Q: What does HSE06@PBE give for the (110) face of rutile magnesium fluoride (space group P4₂/mnm, tetragonal) (13.1 Å thin film)?
A: The ionization potential is 10.77 eV.

Task: estimate the PW91 result for the (001) face of B1 calcium telluride (15.7 Å thin film) (remark: doubtful: it includes the strain energy of another functional's geometry).
Answer: surface energy γ 0.28 J/m^2

Q: What does MS2 give for HfZrSi₂O₈ (space group I4̄m2, tetragonal) (remark: doubtful: it includes the strain energy of another functional's geometry)?
A: The E_form is -3.16 eV atom⁻¹.

Q: What does DFT-PBEsol give for Sn₂Ge₃Si₃ (space group P3m1, trigonal) (remark: doubtful)?
A: The Voigt–Reuss–Hill shear modulus is 34.97 GPa, the modulus of elasticity (Hill average) is 89.03 GPa, the elastic stiffness coefficient c11 is 110.6 GPa, the elastic stiffness coefficient c12 is 49.34 GPa, the elastic stiffness coefficient c13 is 31.07 GPa and the elastic stiffness coefficient c33 is 144.6 GPa.

Task: estimate the DFT-PBEsol result for a freestanding sheet of Hf₂ZrSeS₅.
Answer: ⟨d_NN⟩ 2.539 Å, height difference Δz between the highest and lowest atoms 3.088 Å, lattice parameter along the a axis 3.626 Å, cell length b 18.82 Å, average distance d_avg from Se to the 3 nearest atoms 2.661 Å and average distance d_avg from S to the 3 nearest atoms 2.535 Å

Task: estimate the SevenNet-l3i5 (machine-learned potential) result for the (101̄1) face of ZrCo₆Ge₆ (space group P6/mmm, hexagonal) (7.6 Å thin film).
Answer: surface energy γ 1.27 J/m^2

Task: estimate the DFT (LDA) result for molybdenum diboride (space group P6₃/mmc, hexagonal) (remark: doubtful: it includes the strain energy of another functional's geometry).
Answer: E_form -0.38 eV atom⁻¹
Experiment gives MoB2 (hexagonal, P6/mmm) a formation enthalpy of -96.2 kJ/mol (298 K).

Task: estimate the optB88-vdW result for a (001)-oriented film of HfNi (roughly 8 Å in thickness, outermost Hf sites occupied by Zr).
Answer: DOS within ~0.2 eV of E_F 0.823 states/eV per atom